Computed values

1. Cu2CdGeS3Te in Cm, monoclinic: GGA-PBEsol ΔHf -0.34 eV/atom
2. Y2ZrAg3 in P-3m1: GGA-PBEsol DOS within ~0.2 eV of EF 1.200 states/eV per atom, Voigt–Reuss–Hill shear modulus 21.30 GPa, VRH Young's modulus 59.06 GPa, C11 127.9 GPa, C12 71.09 GPa, C13 62.30 GPa
3. MgZr3Pt2AuAl2 in Amm2: LDA DOS within ~0.2 eV of EF 0.412 states/eV per atom
4. MgBe7S5Se3 in P3m1: HSE calculated VBM–CBM gap 3.34 eV